DFT results

CuYTe2 in R3m
functional: r2SCAN+D3(BJ)
heat of formation: -0.8 eV atom⁻¹

Ga3Al2P4N in R3m
functional: r2SCAN meta-GGA
remark: without LO-TO splitting
highest-frequency Γ mode without LO–TO splitting: 601 cm-1